{"compound": "Al_In near the a-Al2O3/a-In3GaZn2O8 interface", "system": "0.7 Å into the amorphous In3GaZn2O8 from interface 1, at a site bonded to 5 O, Fermi level at the VBM of amorphous In3GaZn2O8, against fcc Al and tetragonal In", "method": "HISS", "remark": "one site in one model; a hybrid's energy for a metal is a doubtful reference; not checked against measurements", "formation energy (charge 0) [eV]": -3.81}
{"compound": "ferroelectric orthorhombic (Pca2_1) Hf0.5Zr0.5O2(111) sandwiched between short-circuited Pt(111) electrodes", "system": "6 cation planes thick, ordered alloy, fcc Pt strained to fit the film, abrupt single-domain model, polarization counted from cubic fluorite, with Ta in place of all the outermost cations and 1/2 O added for each outermost cation at its top interface, polarized toward the top interface", "method": "r2SCAN+rVV10", "remark": "the same calculation in HSE06 missed its lab check; an electrode reconstructed", "electron barrier (interface that the polarization points away from) [eV]": 2.27, "electron barrier (interface that the polarization points toward) [eV]": 1.99, "hole barrier (interface that the polarization points away from) [eV]": 2.32, "hole barrier (interface that the polarization points toward) [eV]": 2.59}
{"compound": "aqueous oxidation of the Ge-Ge bond of GeH3-GeH3 (a cluster model of germanium) by H2SO5", "system": "1 mol dm⁻³ preassociated etchant, 3 further water molecules treated explicitly, oxidation in one elementary step", "method": "ωB97M-V/C-PCM//B3LYP-D4", "remark": "this method missed its lab check; probably too high, as this functional overestimates saddles with a long O-O bond", "Gibbs energy of the transition state relative to the separated reactants (2 Ge-O bonds form, Ge-Ge breaks, O-O breaks and 2 H transfers, 25 °C) [kJ/mol]": 167.3}
{"compound": "amorphous InGaZnO_x (In/Ga/Zn molar ratio 4/1/1)", "system": "O atom (bonded to 2 In, 1 Ga and 1 Zn; 3.74 Å from the defect) at interstitial H (charge +1; as a hydroxyl; nearest metals In at 2.4 Å, In at 2.6 Å, In at 2.7 Å, Ga at 2.8 Å and Ga at 2.8 Å)", "method": "LAK on r2SCAN geometries", "remark": "such values missed their lab check; a learned potential made the glass; includes a lasting rearrangement of the glass", "quadrupole coupling C_Q of ¹⁷O [MHz]": 3.46}
{"compound": "a single P adatom on Nb(110)", "method": "GGA-PBEsol", "remark": "the same calculation in r2SCAN+rVV10 missed its lab check on barriers", "hopping diffusion barrier in the easiest direction [eV]": 0.650}
{"compound": "4H-SiC", "space_group": "P63mc", "system": "Be on Si's site next to interstitial H, 4H polytype, charge 0, spin 1/2, on the quasi-cubic site of Si, about C1 symmetry, nucleus: Si with 4 C at 1.86 to 1.90 Å, 1.86 Å from the atom with the most spin", "method": "HSE06", "remark": "the isotropic part lacks core polarization", "principal ²⁹Si hyperfine value (smallest in size) [MHz]": 19.3, "principal ²⁹Si hyperfine value (middle in size) [MHz]": 19.9, "principal ²⁹Si hyperfine value (largest in size) [MHz]": 20.5}
{"compound": "Al(N(CH3)2)Cl2 adsorbed on Al/Ru-terminated RuAl(110)", "method": "rev-vdW-DF2", "Al-Cl bond length within the adsorbate [Å]": 2.21}
{"compound": "the reaction Si3H8* → SiH3SiH2* + SiH3* on Ru/Si-terminated CsCl-type RuSi(110) precovered with 6.2 CO per nm²", "system": "0.97 nm² cell", "method": "rev-vdW-DF2", "remark": "this method missed its lab check on clean surfaces' barriers; it may split as it lands; the barrier may be too high, as the path starts above the reactants' lowest state; the saddle has no imaginary mode on a rigid slab; the surface itself rearranges", "activation barrier from the adsorbed reactant [eV]": 1.03}
{"compound": "monoclinic ZrO2", "space_group": "P21/c, No. 14", "system": "Ga–Ga complex (Ga_{Zr}–Ga_{Zr}), minimum-energy configuration at every charge state", "method": "DD-r2SCAN", "remark": "not checked against measurements", "relaxation volume (charge 0) [Å³]": -1.0, "slope of the formation energy with tensile biaxial strain in the (001) plane (charge 0) [meV/%]": 195, "slope of the formation energy with tensile strain under uniaxial stress along [100] (charge 0) [meV/%]": 36}
{"compound": "HfO2(001) (monoclinic, clean surface)", "system": "O atom (in C3H7O; bonded to C, and to Hf of the surface; accepting an H bond from O) of reacted iPrOH (split into C3H7O (on Hf) and H (on O)), surface coverage 0.95 nm⁻²", "method": "PBEsol ΔSCF on r2SCAN+rVV10 geometries", "remark": "not checked against measurements; the surface is metastable, as it has a lower form; other products may be lower", "core-level O 1s binding-energy shift (relative to O bonded to H and C in gaseous iPrOH) [eV]": -1.78}
{"compound": "p(2×2)-reconstructed Si(100) (initially bare, buckled dimers) after an uptake of 10.2 Cl atoms nm⁻²", "system": "one impact of a neutral 25 eV H atom, vertical incidence, aimed 0.1 Å from the highest Si, line passing 1.85 Å from an Cl at z = +1.0 Å and 0.10 Å from an Si at z = 0 (z up from the top), slab 0 K, depth below the host's top atom, negative above", "method": "r2SCAN molecular dynamics", "remark": "the pseudopotentials make the closest collision's repulsion too low; one trajectory, not a mean", "gain in potential energy (at 5.5 fs) [eV]": 4.40, "gain in potential energy (at 6.6 fs) [eV]": 1.02, "gain in potential energy (at 7.5 fs) [eV]": 0.50, "gain in potential energy (at 8.5 fs) [eV]": 0.35, "gain in potential energy (at 9.5 fs) [eV]": 0.48, "gain in potential energy (at 50.1 fs) [eV]": 2.17}
{"compound": "initially bare Mo(100), then modified (added N: 7.6 per nm²)", "system": "recoil ejection of Mo from the surface, kick along the outward normal to the Mo atom, which has 9 Mo-Mo and 4 Mo-N bonds to the surface and lies 0.35 Å below the highest atom, 0.79 nm² cell at 0 K, one trajectory after a recoil of 7.991 eV", "method": "r2SCAN molecular dynamics", "magnetic moment within the Mo's atomic spheres (at 155.66 fs) [μB]": 4.53, "magnetic moment within the Mo's atomic spheres (at 197.76 fs) [μB]": 4.55}
{"compound": "(0001) surface of β-Si3N4 covered with 6.0 F/nm² and 6.0 NH/nm²", "system": "ligand transfer F* + GeCl4 → Cl* + GeFCl3, which hands Cl to a top Si atom (originally bonded to 3 N and 1 F), in-plane supercell area: 1.50 nm2", "method": "transition-state theory on RPBE//r2SCAN+rVV10", "remark": "r2SCAN+rVV10 missed its lab check on barriers", "log10 of the rate of crossing the barrier in s⁻¹ (from the gas at 1 Torr, per free site, 150 °C)": -37.3, "log10 of the rate of crossing the barrier in s⁻¹ (from the gas at 1 Torr, per free site, 250 °C)": -30.0, "log10 of the rate of crossing the barrier in s⁻¹ (from the gas at 1 Torr, per free site, 350 °C)": -25.0}
{"compound": "wurtzite GaN", "space_group": "P63mc, No. 186", "system": "P–Be complex (P_{N}–Be_{i}), charge +2, Cs symmetry, local vibrational mode: the 6th highest of 6, in a phonon gap", "method": "r²SCAN", "share of the mode's kinetic energy (on an N 1.70 Å from the defect's Be, the highest in share of 3 such)": 0.35, "share of the mode's kinetic energy (on the defect's Be)": 0.25, "share of the mode's kinetic energy (on an N 1.70 Å from the defect's Be, the 2nd highest in share of 3 such)": 0.09, "share of the mode's kinetic energy (on an N 1.70 Å from the defect's Be, the 3rd highest in share of 3 such)": 0.07, "share of the mode's kinetic energy (on a Ga 2.30 Å from the defect's Be, the higher in share of 2 such)": 0.06, "share of the mode's kinetic energy (on a Ga 2.30 Å from the defect's Be, the lower in share of 2 such)": 0.05}
{"compound": "a-InGaZnO4 at a surface coverage of 6.9 OH/nm²", "system": "reaction OH* + EtOH → OEt* + H2O (surface group's replacement), computational cell spanning 1.16 nm^2", "method": "r2SCAN+rVV10", "remark": "one patch of a glass that a learned potential made", "highest occupied level of the slab (after the step, with any gaseous product gone, relative to vacuum) [eV]": -5.45, "lowest unoccupied level of the slab (after the step, with any gaseous product gone, relative to vacuum) [eV]": -3.61, "change in the cell's outward dipole (after the step, with any gaseous product gone, from the surface before the step) [e Å]": 0.26}
{"compound": "P substituting for Si at the coincidence interface of tetragonal MoSi2(110) with Ta-terminated WC-type TaN(0001)", "system": "one solute atom per 0.71 nm², matched at 4:9 surface cells, rotated by 0.1°, TaN strained by 2.8% and 2.5%", "method": "r²SCAN", "remark": "this method missed its lab check; an idealized interface, with no sites tried inside the TaN; the host has moments that may be an artifact; the conductor would break within itself first", "Rice-Wang change in the work of separation per solute atom (negative if embrittling) (solute on the MoSi2 fracture surface) [eV]": 0.06, "change in the work of separation per area (solute on the MoSi2 fracture surface) [J/m²]": 0.01}
{"compound": "B1 MgO", "system": "Ga–H complex (Ga_{Mg}–H_{i}), charge +1, spin 1/2, about C4v symmetry, nucleus: Ga with 1 H at 1.70 Å and 5 O at 1.85 to 2.12 Å, part of the defect, 1.7 Å from the atom with the most spin", "method": "DD-PBE0 on HSE06 geometries", "remark": "this charge is never the stable one; the isotropic part lacks core polarization", "isotropic ⁶⁹Ga hyperfine coupling a [MHz]": 4188, "axial ⁶⁹Ga hyperfine coupling b (A∥ = a + 2b) [MHz]": 72.5}
{"compound": "Ge dangling bond with O_3 back-bonding and an added H, near the GeO2-on-Ge(001) interface", "system": "in the amorphous GeO2, 3.6 Å away from interface 2", "method": "r²SCAN", "remark": "one site in one model; shallow levels aren't counted; a lower structure may be missing", "stable charge across the gap of Ge [e]": 0.00}
{"compound": "the gas-phase dissociative ionization e⁻ + PdCp2 → PdCp⁺ + Cp + 2 e⁻", "method": "ωB97M-V//ωB97X-D3(BJ)", "remark": "not checked against measurements; a ground state's spin is unsure", "thermochemical threshold energy at 0 K [eV]": 9.30}
{"compound": "bare Al(111) surface", "system": "intact adsorbed Hf(NEtMe)4, surface coverage 0.69 nm⁻²", "method": "r2SCAN on r2SCAN+rVV10 geometries", "work function with the adsorbate [eV]": 2.85}
{"compound": "hydroxyl-covered (0001) face of alpha-Al2O3 with 15.3 bridged OH groups/nm²", "system": "band of the O-H stretch of weakly hydrogen-bonded OH bonded to two Al and Hf (2 modes per cell) at the reacting site before the step O-H* + (O)2HfCl2* → (O)3HfCl* + HCl (earlier: HfCl4 binds at O-H and loses Cl as HCl, then the grafted group loses Cl as HCl to another O-H), slab model with a cell area of 1.4 nm²", "method": "GGA-PBEsol", "remark": "such values missed their lab check in r2SCAN+rVV10", "harmonic wavenumber (intensity-weighted mean) [cm-1]": 3510}
{"compound": "amorphous In-Ga mixed oxide with a molar In-to-Ga ratio of 3:1", "system": "In atom (bonded to 5 O; 3.56 Å from the defect) at an O vacancy holding two H (charge +2; as one H on metal and a hydroxyl; the missing O was bonded to 3 In and 1 Ga; nearest metals In at 2.1 Å, Ga at 2.2 Å, In at 2.2 Å, In at 2.5 Å and In at 3.4 Å)", "method": "HSE06 on r2SCAN geometries", "remark": "such values missed their lab check, which had only other elements; a learned potential made the glass", "quadrupole coupling C_Q of ¹¹⁵In [MHz]": -289}
{"compound": "C dangling bond (backed by three Si, a C adatom over a second-layer C) with added H near the interface of nitrided SiO2 on the polar faces of 4H-SiC", "system": "d = 0.4 Å into nitrided a-SiO2, interface 1 (4H-SiC Si face, (0001))", "method": "HISS", "remark": "one site in one model; a lower structure may be missing; the defect moves or rebonds away from this site; the same calculation in HSE06 missed its lab check", "binding energy (positive if bound) relative to a free H atom (charge +1 before and after) [eV]": 2.37}
{"compound": "amorphous In-Zn mixed oxide with a molar In-to-Zn ratio of 2:1", "system": "In atom (neighbours O at 2.04, 2.15, 2.16, 2.21 and 2.24 Å; nearest metal Zn at 3.15 Å; 2.49 Å from the defect) at an O vacancy (charge +2; the missing O was bonded to 3 In and 1 Zn; nearest metals Zn at 2.0 Å, In at 2.4 Å, In at 2.5 Å, In at 2.6 Å and In at 3.3 Å)", "method": "HSE06 on r2SCAN geometries", "remark": "such values missed their lab check, which had only other elements; a learned potential made the glass", "quadrupole coupling C_Q of ¹¹⁵In [MHz]": -184, "field-gradient asymmetry η": 0.35}